KTlI2 (potassium thallium iodide) (space group R3m) | DFT (PBEsol) | bulk modulus 15 GPa
BaMgOPo (space group P63mc), +1% biaxial strain in the (0001) plane | DFT-LDA | energy relative to the unstrained cell 1.624 meV/atom | mean in-plane stress, positive in tension 0.946 GPa
BeMgCd4Se5Te (space group Cm) | PET-OMat-S (machine-learned potential) | volume 28.1 Å³ per atom
Ag6In intermetallic (space group C2/m) | DFT (PBEsol) | density of states within about 0.4 eV of the Fermi level 0.277 states/eV per atom
CdZrNAs (space group R-3m) | PBEsol+SOC | density of states within about 0.2 eV of the Fermi level 0.188 states/eV per atom
Cu6S2Se (space group I4/mmm) | DFT (r2SCAN) | volume 14.7 Å³ per atom
BeMn2O3 (beryllium manganese oxide) (space group Imm2) | r2SCAN+rVV10 (remark: not the ground state) | volume 10.8 Å³ per atom
TaNbVSi6 (tantalum niobium vanadium silicide) (space group P2) | DFT (r2SCAN) | density 6.555 g/cm³ | mean distance to the nearest neighbour 2.518 Å | lattice constant a 4.686 Å | lattice constant b 6.489 Å | lattice constant c 4.730 Å | β of the conventional cell 119.7 °